compound & system & functional & remark & result \\
\hline
amorphous SiO2 with 4.1 OH per nm² & MoO2Cl2 adsorbed on a full inhibitor layer of methanesulfonic acid (bound by MeSO3H + OH* → CH3SO3* + H2O; 3.4 per nm²), less one molecule per cell,, 1.45 nm² cell & transition-state theory on HSE06-D3(BJ)//r²SCAN+rVV10 & not checked against measurements; one patch of a glass that a learned potential made; the slab has a lower form; with estimated vibrations & Arrhenius activation energy of molecular desorption (400 °C) 0.69 eV; log10 of the rate constant of molecular desorption in s⁻¹ (250 °C) 9.8; log10 of the rate constant of molecular desorption in s⁻¹ (400 °C) 11.3; log10 of the rate constant of molecular desorption in s⁻¹ (550 °C) 12.2 \\
β-Si$_3$N$_4$(0001) surface with OH and NH densities of 6.0 and 6.0 nm⁻², respectively & HfCl4 adsorbed, in-plane cell area 1.50 nm² & transition-state theory on r²SCAN+rVV10 & not checked against measurements; includes a surface proton's move; the slab has a lower form & Arrhenius activation energy of molecular desorption (250 °C) 1.40 eV; log10 of the prefactor of molecular desorption in s⁻¹ (250 °C) 17.3; log10 of the rate constant of molecular desorption in s⁻¹ (150 °C) 0.6; log10 of the rate constant of molecular desorption in s⁻¹ (250 °C) 3.8; log10 of the rate constant of molecular desorption in s⁻¹ (350 °C) 5.9; log10 of the rate constant of molecular desorption in s⁻¹ (450 °C) 7.5 \\